When a neutral vacant Na site (site 2 of 2) in Na2ScAgF6 (sodium scandium silver fluoride) (R3, #146) (cell size N_atoms = 30) is calculated with DD-RSH-CAM, the theoretical energy separation between the highest filled and lowest empty states is 5.289 eV, the net magnetic moment of the simulation cell (spin only) is 1 μB and the largest on-site spin moment is 0.810 μB.

We ran GW (G0W0 from r2SCAN) on a neutral vacant Ca site in CaTa2O6 (calcium tantalum oxide) (C2/m, #12) (cell size N_atoms = 36) and found that its theoretical energy separation between the highest filled and lowest empty states is 2.779 eV.